crystal, system, functional, remark, areal density of contacts between zirconium in the film and nitrogen in the electrode [per nm²], min. contact length (film Zr to electrode N) [angstrom], ⟨d⟩ of Zr(film)–N(electrode) contacts [angstrom], areal density of contacts between zirconium in the film and vanadium in the electrode [per nm²], min. contact length (film Zr to electrode V) [angstrom], ⟨d⟩ of Zr(film)–V(electrode) contacts [angstrom]
short-circuited VN(111)/Hf0.5Zr0.5O2(001)/VN(111) capacitor with a polar Pca2_1 film and N-terminated electrodes, "8 cation planes thick, ordered alloy, rock-salt VN strained to fit the film, abrupt single-domain model, polarization counted from cubic fluorite, at the interface that the polarization points toward", r2SCAN+rVV10, not checked against measurements; an electrode reconstructed; the film reconstructed here, 8.8, 2.21, 2.46, 10.1, 2.87, 3.29